MnSbO4 [Pbcn]
functional: r²SCAN+U
net spin moment: 0.67 μ_B/atom

Tl2FeSbO6 [P1]
functional: DFT-HSE06
computed energy band gap: 0.00 eV